{"compound": "Si(100)-(2×1), with one Cl on each dimer atom versus amorphous SiO2 with 4.1 OH per nm²", "system": "initial uptake of tricarbonyl(trimethylenemethane)ruthenium with no inhibitor, precursor at 10 Pa", "method": "transition-state theory on optB88-vdW//r2SCAN+rVV10 (no better than guessing on published processes)", "remark": "r2SCAN+rVV10 missed its lab check on sticking probabilities; first steps on ideal surfaces, not a film's selectivity; one patch of a glass that a learned potential made; the reference surface relaxed to a lower form; the slab has a lower form; this approach missed its lab check on selectivity", "log10 of the uptake rate on chlorine-terminated silicon relative to SiO2 at 150 °C": -14.3}